Simulation summary

| crystal | functional | remark | result |
|---|---|---|---|
| BaMg2Sb2(10-11) [P-3m1] on a PtS(110) [P42/mmc] substrate | r2SCAN+rVV10 | - | separation work 1.25 J/m2; shortest interatomic distance across the interface 2.43 angstrom; dipole-induced potential shift at the interface -1.97 eV |
| YGa2/Ge(100) | r2SCAN | - | interfacial energy per unit area (γ_int) 0.32 J/m2 |
| Cu2ZnGeSe4(001) [I-42m] on a LaCuOS(001) [P4/nmm] substrate | r2SCAN+rVV10 | - | separation work 1.41 J/m2; shortest interatomic distance across the interface 2.22 angstrom; dipole-induced potential shift at the interface 0.23 eV |
| PdSi/Si(111), with interfacial S | r2SCAN with HSE06 band edges | this method failed its lab check | barrier height ΦBn 0.73 eV; barrier height ΦBp 0.39 eV |
| Pnma SrCaGe(001) on R-3c AlF3(0001) | r2SCAN+rVV10 | - | separation work 1.64 J/m2; shortest interatomic distance across the interface 2.30 angstrom; dipole-induced potential shift at the interface -3.52 eV |
| Ge/Si0.6875Ge0.3125 on Si0.5Ge0.5(001) | HSE06 + SOC | - | conduction band step from the first layer to the second layer -0.421 eV; valence band step from the second layer to the first layer 0.633 eV; calculated bandgap of the first layer 0.681 eV; calculated bandgap of the second layer 0.893 eV |
| single-layer α-In2Se3 (tetrahedral In down) supported on Sc(0001) | r2SCAN+rVV10 with HSE06 band edges | the sheet didn't stay whole; this method failed a lab check: a barrier's change between two contacts, against spectra | barrier height ΦBn 0.394 eV; barrier height ΦBp 1.143 eV |
| Cmcm AgCuS(010) on P4/nmm PrOBr(001) | r2SCAN+rVV10 with HSE06 band edges | 4f levels left out | valence band step from the substrate to the film 1.68 eV; conduction band step from the substrate to the film -2.57 eV |